Calculated properties

hexagonal CaFeOS in P6_3mc, No. 186 was studied in PBEsol+U+V (U and V by linear response), where its largest moment of an atom by PBEsol+U+V equals 3.07 μB. monoclinic AlCrO2(OH)2 in Pm, No. 6 was studied in PBEsol+U+V (U and V by linear response), where its largest moment of an atom by PBEsol+U+V equals 2.46 μB. Within PBEsol+U+V (U and V by linear response), monoclinic calcium cobalt iron oxide (Ca2Co3Fe2O10) in C2, No. 5 (element: Fe) is found to have a largest moment of an atom by PBEsol+U+V of 3.86 μB. Within PBEsol+U+V (U and V by linear response), trigonal manganese hexafluorosilicate in P-31c, No. 163 (element: Mn) is found to have a largest moment of an atom by PBEsol+U+V of 4.28 μB. Within PBEsol+U+V (U and V by linear response), orthorhombic copper cobalt oxide (Cu2CoO3) in Pmmn, No. 59 is found to have a largest moment of an atom by PBEsol+U+V of 2.57 μB. monoclinic CoSeO3·H2O in P2_1, No. 4 (element: Co) was studied in PBEsol+U+V (U and V by linear response), where its largest moment of an atom by PBEsol+U+V equals 2.62 μB. Within PBEsol+U+V (U and V by linear response), tetragonal strontium chromium oxide (SrCrO2) in P4/mmm, No. 123 (element: Cr) is found to have a largest moment of an atom by PBEsol+U+V of 2.95 μB. Within PBEsol+U+V (U and V by linear response), NaFe(TeO3)2 in P21/c (element: Fe) is found to have a largest moment of an atom by PBEsol+U+V of 3.97 μB.